Compound; Symmetry; System; Theory; Remark; Substitution energy E_sub [eV]
Zr2V3Cr; R-3m; tantalum-for-zirconium substitution, substitution level 1/8; vdW-DF2; doubtful: it includes the strain energy of another functional's geometry; -0.2
PdTl2F6; Fm-3m; germanium-for-thallium substitution, substitution level 1/8; hybrid DFT (HSE06); doubtful: it includes the strain energy of another functional's geometry; 1.0
ZnS; P3m1; hafnium-for-zinc substitution (site 2 of 8), substitution level 1/24; DFT-PBEsol; -; 1.7
InGaSSe; C2/m; arsenic-for-sulfur substitution, substitution level 1/6; GAM; doubtful: it includes the strain energy of another functional's geometry; 1.7